First-principles data

When gaseous Cr(CO)5(thf) (thf: tetrahydrofuran) is calculated with PBE0-D3(BJ), the shortest center-to-ligand Cr-C distance is 1.827 angstrom, the max. Cr-C bond length (central atom to ligand) is 1.885 angstrom, the Cr-O bond length (central atom to ligand) is 2.174 angstrom, the q(Cr) of the central atom, IAO is 0.37 e and the q(Cr) of the central atom from Bader analysis is 1.20 e.
When gaseous Cr(CO)5(PEt3) is calculated with PBE0-D3(BJ), the shortest center-to-ligand Cr-C distance is 1.850 angstrom, the max. Cr-C bond length (central atom to ligand) is 1.873 angstrom, the Cr-P bond length (central atom to ligand) is 2.353 angstrom, the q(Cr) of the central atom, IAO is 0.26 e and the q(Cr) of the central atom from Bader analysis is 1.09 e.